Simulation summary

Within PBEsol on HSE06 geometries, Na_Ga in zinc-blende gallium arsenide (#216) (charge -1, spin 1/2, about C3v symmetry, nucleus: As with 4 Ga at 2.45 to 2.46 Å, 3.59 Å from the atom with the most spin, mean of 3 alike) (remark: the isotropic part lacks core polarization; in a test radical the isotropic part was over 25% off the all-electron value) is found to have an isotropic ⁷⁵As hyperfine coupling a of 23.7 MHz and an axial ⁷⁵As hyperfine coupling b (A∥ = a + 2b) of 17.0 MHz.